Computed values

Within PET-MAD-S 1.6 (machine-learned potential), Sc6S2OSe6 (space group Imm2) (-1.2% equibiaxial strain in (001)) is found to have an energy relative to the unstrained cell of 0.778 meV/atom and a mean in-plane stress, positive in tension of -0.245 GPa.
Sc2In2Al3N7 (space group Cm) (-2.4% uniaxial strain along [010], other dimensions held) was studied in CHGNet 0.3.0+D3(BJ) (machine-learned potential), where its energy relative to the unstrained cell equals 5.877 meV/atom and its uniaxial stress, positive in tension equals -8.232 GPa.
Within DFT-PBEsol, Ge6Se5Te (space group C2/m) (-1.5% axial strain in the [100] direction) is found to have an energy relative to the unstrained cell of 1.326 meV/atom and a uniaxial stress, positive in tension of -1.187 GPa.
C4H8I4Sn (space group P-421c) (+1.5% biaxial strain in the (110) plane) was studied in r²SCAN+D3(BJ)-ATM, where its energy relative to the unstrained cell equals 0.444 meV/atom and its mean in-plane stress, positive in tension equals 0.247 GPa.